Simulation summary

compound, space group, functional, result
Br5CsRb2Sr, Immm, r2SCAN+SOC, spin splitting ΔEVB 0.00 meV; valence-band spin-splitting coefficient α 0.00 eV Å; magnitude of the conduction-band spin splitting 0.00 meV; conduction-band spin-splitting coefficient α 0.00 eV Å
GeInTe3, P-31m, r2SCAN+rVV10, elastic shear modulus 15.4 GPa; Young's modulus E 38.8 GPa; transverse contraction ratio 0.26; crystal density 5.94 g cm⁻³; bulk modulus −V(∂P/∂V) 22.8 GPa; universal elastic anisotropy index 2.3
Au4Pd3Ta, C2/m, r2SCAN, ΔEf -0.18 eV/atom
C10H12N2O5, P21, HSE06, calculated bandgap energy 4.65 eV
C18H24N6NiS4, C2, r2SCAN+rVV10, atomic volume 10.0 Å³ per atom
MgPd2Zr2, P42/mnm, r2SCAN, atomic volume 19.3 Å³ per atom
CaLaBi6, P4/mmm, r2SCAN+rVV10, abs(CQ) for La 1.43 MHz; highest nuclear quadrupole resonance frequency of lanthanum 0.306 MHz
Au5LaSc4, P4/mmm, r2SCAN, elastic shear modulus 37.3 GPa; Young's modulus E 100 GPa; transverse contraction ratio 0.34; crystal density 10.5 g cm⁻³; bulk modulus −V(∂P/∂V) 105 GPa; universal elastic anisotropy index 0.26